compound & space group & system & measured & method & result \\
\hline
Ge2Si2WZr & #99 & - & - & PET-OMAD-S (machine-learned potential) & formation energy -0.4 eV per atom \\
IrNaSe2 & #160 & - & - & DFT-PBEsol & me* 0.26 m₀ \\
Ge3Si2Sn & #8 & under biaxial strain of -1% in the (001) plane & - & DFT-r2SCAN & lowest zone-center optical phonon frequency (negative if imaginary) 70.38 cm-1 \\
Ag3La4Zn & #123 & - & - & vdW-DF3-opt2 & formation energy -0.3 eV per atom \\
Pd3W & #194 & cell parameters taken from WRh3 & - & rev-vdW-DF2 & electronic density of states near the Fermi level (within about 0.2 eV) 0.848 states/eV per atom \\
Li5Pt & #123 & - & - & PET-OMAD-S (machine-learned potential) & lowest zone-center optical phonon frequency (negative if imaginary) 120.7 cm-1 \\
Al4PAs3 & R3m & +1% biaxial strain in the (0001) plane & - & DFT-PBEsol & V/N 23 Å^3/atom \\
orthorhombic ZnSiN2 & Pna21 & +1.8% shear strain between [001] and [100] & ZnSiN2 (Pna21): refractive index = 2.18 (film, at 676.4 nm, in the basal plane, TM guided mode, assumed to be n_y) & HSE06+BSE & n(589 nm) with excitonic effects 2.300 \\
AlPdPt2 & #127 & - & - & AM05 & V/N 14 Å^3/atom \\
GaAlWO6 & P-31c & - & - & DFT-r2SCAN & formation energy -2.4 eV per atom \\
TiTaWRu3 & P3m1 & - & - & PET-MAD-S 1.6 (machine-learned potential) & V/N 15 Å^3/atom \\
chlorine (Cl) & #14 & - & Cl2 (solid, Cmce): density = 2.09 g/cm³ (113 K, macroscopic) & rVV10 & mass per unit volume 2.248 g/cm³; average distance from each atom to its closest neighbor 2.068 Å; b 3.957 Å; c-axis lattice parameter 7.664 Å; ∠(a, c) of the conventional cell 117.4 degrees; average Cl-site bond length (first coordination sphere) 2.068 Å \\